RPBE predicts that Si substituting for Co at the Σ3 (112)[1-10] symmetric tilt grain boundary in fluorite CoSi2 (0.96 solute atoms per nm²) (remark: not checked against measurements) has a segregation energy from the same sort of site in bulk CoSi2 (negative if bound) at the most stable site of -0.46 eV.